{"compound": "Ba₂InGaO₅", "space_group": "Cm", "method": "SCAN", "remark": "doubtful: it includes the strain energy of another functional's geometry", "energy of mixing from Ba2In2O5 and Ba2Ga2O5 in the C2/m structure [meV/atom]": 16.94}